Task: estimate the r²SCAN result for rubidium pentafluoroantimonate(III) in Cmcm.
Answer: magnetic moment 0.00 Bohr magnetons per atom

Q: What does r²SCAN give for Zr$_4$Cr$_4$Si$_7$ in I4/mmm (NSP calculation)?
A: The compression modulus is 179 GPa.